First-principles data

Task: estimate the r2SCAN+rVV10 result for a tetragonal Sn(100)/tetragonal InGaAs2(100) [zincblende (110)] stack.
Answer: minimum distance across the interface d_min 2.72 Å and interface dipole -0.47 eV

Q: What does r2SCAN+rVV10 give for an anti-ThCr2Si2-type Gd2BiO2(001)/tetragonal Cu2HgSiTe4(001) stack?
A: The minimum distance across the interface d_min is 3.18 Å and the interface dipole is -0.52 eV.

Task: estimate the r2SCAN+rVV10 result for a cubic YPt3(100)/orthorhombic MgB4(101) stack.
Answer: minimum distance across the interface d_min 2.07 Å and interface dipole 2.03 eV

Task: estimate the r2SCAN+rVV10 result for a trigonal Ni2In3(0001)/rhombohedral Ga2O3(0001) stack.
Answer: minimum distance across the interface d_min 2.23 Å and interface dipole -0.23 eV